Ni$_{7}$ZnGe$_{12}$O$_{32}$ [Cm] by r2SCAN+U => computed band gap 3.02 eV